{"compound": "SiCl2I2* dissociation into SiClI2* and Cl* on the Si-terminated C49-TiSi2(021) surface (a < c < b)", "method": "harmonic transition-state theory on rev-vdW-DF2", "remark": "this method missed its lab check on barriers; the surface itself rearranges; an adsorbate has partly split; a lower path, on which other bonds change too, may exist", "log10 of the reverse rate coefficient in s⁻¹ per surface site at 300 °C, for unit coverages of the reacting species": -4.8}
{"compound": "CHNH(ads) → HCN(ads) + H(ads) on Si-terminated tetragonal MoSi2(112)", "method": "harmonic transition-state theory on RPBE//rev-vdW-DF2", "remark": "the surface itself rearranges", "log10 of the reverse rate coefficient in s⁻¹ per surface site at 300 °C, for unit coverages of the reacting species": 2.4}
{"compound": "Mo(C6H6)* decomposition to Mo* + C6H6* on Mo(110) in the presence of 10.7 preadsorbed O per nm²", "system": "1.12 nm² surface supercell", "method": "harmonic transition-state theory on rev-vdW-DF2", "remark": "this method missed its lab check on clean surfaces' barriers; the layer rearranges into a higher form than its reference, and a lower one may exist; the layer has a lower arrangement that the search missed; only an estimate, as no saddle converged", "log10 of the reverse rate coefficient in s⁻¹ per surface site at 300 °C, for unit coverages of the reacting species": 2.1}
{"compound": "reaction SiHC(CH3)(NCH3)2* → Me-amd* + SiH* on Ir(111)", "system": "Me-amd: N,N'-dimethylacetamidinate", "method": "harmonic transition-state theory on rev-vdW-DF2", "remark": "this method missed its lab check on barriers; no saddle, as the path falls straight to the products; a reactant or product has no intact minimum", "log10 of the reverse rate coefficient in s⁻¹ per surface site at 300 °C, for unit coverages of the reacting species": -4.5}
{"compound": "reaction Cu(hfac)* + H* → Cu* + Hhfac* on Al-terminated θ-CuAl2(001)", "system": "Hhfac: hexafluoroacetylacetone (enol), hfac: hexafluoroacetylacetonate", "method": "harmonic transition-state theory on optB88-vdW//rev-vdW-DF2", "remark": "the same calculation in rev-vdW-DF2 missed its lab check on barriers; the surface itself rearranges; a lower path, on which other bonds change too, may exist", "log10 of the reverse rate coefficient in s⁻¹ per surface site at 300 °C, for unit coverages of the reacting species": 3.5}
{"compound": "the reaction O3* → O2* + O* on Rh(111) precovered with 6.0 Cl per nm²", "system": "1.01 nm² cell", "method": "harmonic transition-state theory on RPBE//rev-vdW-DF2", "remark": "the saddle has no imaginary mode on a rigid slab; the saddle is mainly another motion than the bond's breaking", "log10 of the reverse rate coefficient in s⁻¹ per surface site at 300 °C, for unit coverages of the reacting species": -5.1, "log10 of the probability of reaction per impinging gas molecule at 300 °C, provided the layer does not block it": 0.0}
{"compound": "surface reaction Mo((CH3)3CNH)(NH2)(ads) → Mo(NH2)(ads) + (CH3)3CNH(ads) on Mo/N-terminated β-Mo2N(001)", "method": "harmonic transition-state theory on optB88-vdW//rev-vdW-DF2", "remark": "the same calculation in rev-vdW-DF2 missed its lab check on barriers", "log10 of the reverse rate coefficient in s⁻¹ per surface site at 300 °C, for unit coverages of the reacting species": 11.8}
{"compound": "loss of one H atom from adsorbed CH4 to the Ru(0001) surface, leaving CH3* and H*", "method": "harmonic transition-state theory on RPBE//rev-vdW-DF2", "log10 of the reverse rate coefficient in s⁻¹ per surface site at 300 °C, for unit coverages of the reacting species": 5.9, "log10 of the reaction probability per gas-surface collision at 300 °C": -9.7}